Within PBEsol on HSE06 geometries, interstitial carbon neighboring interstitial carbon in Si (silicon) (charge -1, spin 1/2, about Cs symmetry, nucleus: Si with 1 C at 1.79 Å and 3 Si at 2.33 to 2.38 Å, 1.79 Å from the atom with the most spin) (remark: the isotropic part lacks core polarization) is found to have an isotropic HFCC of ²⁹Si of 14.3 MHz and a b(²⁹Si) (A∥ = a + 2b) of 0.87 MHz.